Computed values

Within RPBE//rev-vdW-DF2, the reaction AlH3(N(CH3)3)* → AlH3* + N(CH3)3* on Al-terminated γ-TiAl(110) precovered with 7.3 Br per nm² (1.37 nm² cell) (remark: the layer has a lower arrangement that the search missed; the barrier may be too high, as the path starts above the reactants' lowest state; the saddle has no imaginary mode on a rigid slab; the surface itself rearranges; counts from the reactant's rearranged layer; the top may be too high, as its layer is in a higher form than the reactant's; may include a further rebuilding of the surface; any barrier to entering the layer is left out) is found to have an apparent activation barrier, referenced to the gas-phase reactant of 0.26 eV. A substitutional Sn impurity paired with a substitutional Au impurity in diamond cubic silicon (net spin 1 μB at charge 0 and 0 μB at charge -1) was studied in DD-r2SCAN (remark: from an extrapolated curve; such barriers missed their lab check, and real ones can be far lower), where its classical electron trapping barrier from configuration-coordinate potential energy curves, defect charge 0 before capture equals 0.13 eV and its classical hole capture barrier at charge -1 from the configuration coordinate diagram equals 0.81 eV. Within r2SCAN ΔSCF, an O atom (bonded to 3 Al at 1.83 to 1.91 Å; 4.1 Å into the amorphous Al2O3 from the electrode's outer plane) in a stack of amorphous Al2O3 between Pt(111) electrodes (remark: atoms' shifts narrowly missed their lab check; one small model of the interface; the shift's zero is unsure by a few tenths of an eV) is found to have an O 1s core-level shift with respect to the mean binding energy in a-Al₂O₃ 3–5.5 Å from the metal of -0.68 eV. Within r2SCAN+rVV10, the reaction H(surface) + HI(g) → I(surface) + H2(g) on 4H-SiC(000-1), with one H on each top C atom, after replacing 6.1 H per nm² by I (0.98 nm² cell) (remark: this method missed its lab check on metals; on the hexagonally stacked one of this polytype's two terraces) is found to have a mean differential reaction energy over the range from zero to this coverage of 0.77 eV and an avg. reaction energy, initial coverage 3.1 nm⁻², final coverage as stated of 1.26 eV. The reaction Mg(C5H5)2(g) → MgC5H5* + C5H5* (dissociative adsorption; MgC5H5 goes to the Ga atom and C5H5 to the P atom) at two top atoms that face each other across a trough (bare Ga and bare P) on clean GaP(110) (1.25 nm² cell) was studied in HSE06-D3(BJ)//r2SCAN+rVV10 (remark: not checked against measurements), where its pre-reaction adsorption energy, negative when bound equals -1.34 eV and its product energy referenced to the separated reactants equals -0.70 eV. the reaction Al(CH3CH(CH2)CH3)2(Cp)* → Al(CH3CH(CH2)CH3)(Cp)* + CH3CH(CH2)CH3* on Al-terminated Ni2Al3(10-11) was studied in rev-vdW-DF2 (remark: this method missed its lab check; an adsorbate's ring lies on the surface, and has nearly left its metal), where its barrier height from the adsorbed reactant to the transition state equals 0.41 eV. A N interstitial paired with a B atom occupying an Al lattice site in wurtzite aluminum nitride (No. 186) (charge +1, spin 1, about Cs symmetry, nucleus: Al with 4 N at 1.87 to 1.90 Å, 4.2 Å from the atom with the most spin, mean of 2 alike) was studied in r2SCAN on HSE06 geometries (remark: the ground state is unsure), where its ²⁷Al quadrupolar coupling constant equals 2.15 MHz and its spin density integrated over the atom's Voronoi cell equals 0.008 electrons. an O vacancy near the interface between amorphous Al₂O₃ and bixbyite In₂O₃(001), Al₂O₃ on top (0.1 Å into the bixbyite In2O3 from interface 2, at a site bonded to 1 Al + 2 In) was studied in TASK (remark: one site in one model; the same calculation in HSE06 missed its lab check), where its U_eff (q = +1) equals -0.30 eV. substitutional N on the O site near the interface of Al₂O₃ on Al₀.₂₅Ga₀.₇₅N(0001) (4.7 Å into the amorphous Al2O3 from interface 1, the Ga face, (0001), of Al0.25Ga0.75N against Al2O3, at a site bonded to 3 Al) was studied in HSE06 (remark: one site in one model), where its total spin magnetic moment (q = +1) equals 0.00 μ_B, its length of the shortest bond formed by the N atom, with O, charge state +1 equals 1.523 Å and its IAO charge on the nitrogen atom (q = +1) equals -0.69 e. An In atom (bonded to 5 O; 3.74 Å from the defect) at an O vacancy (charge +2; the missing O was bonded to 2 In, 1 Ga and 1 Zn; nearest metals In at 2.3 Å, In at 2.6 Å, Zn at 2.7 Å, Ga at 2.7 Å and In at 3.4 Å) in amorphous phase of In-Ga-Zn-O with 2:3:1 cation stoichiometry was studied in LAK on r2SCAN geometries (remark: such values missed their lab check, which had only other elements; a learned potential made the glass), where its quadrupole coupling constant C_Q of ¹¹⁵In equals 210 MHz. Within r2SCAN, an O atom (bonded to 2 Ga and 1 Zn; 3.70 Å from the defect) at interstitial H (charge +1; as a hydroxyl; nearest metals Ga at 2.4 Å, Zn at 2.5 Å, Zn at 2.5 Å, Ga at 2.6 Å and Ga at 2.8 Å) in amorphous GaZnO_x (Ga/Zn = 5/1) (remark: not checked against measurements; a learned potential made the glass; without the cell's charged background, about 0.2 eV higher per unit of positive charge; with the core hole its sign may differ) is found to have an initial-state ΔBE(O 1s) vs. the O mean in the defect-free film of 0.34 eV and an initial-state O 1s core-level shift (CLS) from the same atom's binding energy in the pristine structure of 0.19 eV. Within transition-state theory on r2SCAN+rVV10, the reaction O-AlMeCl* + H2O → O-AlCl(OH)* + CH4 (co-reactant's ligand exchange; following O-H* + AlMe2Cl → O-AlMeCl* + CH4; the grafted Al is bonded to two O and one OH of the surface) on (001) surface of monoclinic ZrO₂, hydroxylated with 7.5 bridging OH per nm² (1.07 nm² cell) (remark: this method missed its lab check on barriers; a higher saddle may lie on the way; the barrier may be largely the molecule's release from another site) is found to have a base-10 log of the elementary-step rate constant, in s⁻¹, from the adsorbed initial state at 400 °C of 5.4. Within r2SCAN+rVV10, the reaction Cd(NMe2)* + F* + HNMe2(g) → Cd(NMe2)2* + HF(g) at a top Cd atom (originally bonded to 7 F) on (111)-oriented CdF₂ surface (1.50 nm² cell) (remark: not checked against measurements; a state may be metastable) is found to have a ΔE_rxn for the ligand-uptake step of 1.14 eV. Within r2SCAN ΔSCF on r2SCAN+rVV10 geometries, a C atom (in C9H24HfN3; bonded to 3 H and N; one of 3 alike) of the adsorbed product of the step Si-H* + Hf(NEtMe)4 → Si-Hf(NEtMe)3* + HNEtMe on Si0.5Ge0.5(100)-(2×1), with one H on each dimer atom (coverage 0.82 per nm²) (remark: not checked against measurements; one random arrangement of the alloy; the product may have lower forms) is found to have a carbon 1s core-electron binding-energy shift relative to C bonded to 3 H and N in gaseous Hf(NEtMe)4, averaged over 4 such atoms of -0.49 eV, an initial-state effect on the C 1s CLBE shift, referenced to C bonded to 3 H and N in Hf(NEtMe)4 vapor, mean over 4 such atoms of 1.01 eV and a relaxation part of the C 1s core-level binding-energy shift relative to C with 3 H and N neighbors in isolated gas-phase tetrakis(ethylmethylamino)hafnium, averaged over 4 such atoms of -1.50 eV. An O-vacancy complex in cubic carbon (C) (No. 227) (net spin 3 μB at charge -1 and 2 μB at charge -2) was studied in HISS (remark: the spin is unsure; a lower electronic state was found; such values missed their lab check), where its vertical emission energy for radiative electron capture at charge state -1 equals 0.28 eV, its vertical photoionisation energy for electron release from charge state -2 equals 0.88 eV, its vertical luminescence energy for valence-band hole capture, initial defect charge -2 equals 5.14 eV and its vertical photoionisation energy for hole release from charge state -1 equals 5.74 eV. Within r2SCAN, a Zn atom (bonded to 4 O; 2.63 Å from the defect) at interstitial H (charge -1; as a hydroxyl; nearest metals Zn at 2.6 Å, In at 2.7 Å, Ga at 2.8 Å, Zn at 2.8 Å and In at 2.8 Å) in amorphous phase of In-Ga-Zn-O with 5:1:6 cation stoichiometry (remark: not checked against measurements; a learned potential made the glass; it may ionize in a larger cell; metals trap two of the electrons, and in HSE06 such forms are almost never as stable as charge +1; without the cell's charged background, about 0.2 eV higher per unit of positive charge; with the core hole its sign may differ) is found to have an initial-state ΔBE(Zn 1s) vs. the Zn mean in the defect-free film of -0.04 eV and an initial-state Zn 1s core-level shift (CLS) from the same atom's binding energy in the pristine structure of -0.26 eV.